amorphous InGaZnO4 (cooled at 270 K/ps), Ga atom (bonded to 4 O; 3.97 Å from the defect) at an O vacancy (charge +2; the missing O was bonded to 1 In, 1 Ga and 1 Zn; nearest metals Ga at 1.7 Å, Zn at 2.4 Å, In at 2.9 Å, Zn at 3.1 Å and In at 3.6 Å); r²SCAN (remark: not checked against measurements; a learned potential made the glass; the structure isn't a minimum in HSE06; without the cell's charged background, about 0.2 eV higher per unit of positive charge; with the core hole its sign may differ); initial-state Ga 1s binding-energy shift (relative to its element's mean in the defect-free film): 0.53 eV; initial-state Ga 1s binding-energy shift (relative to the same atom without the defect): 0.23 eV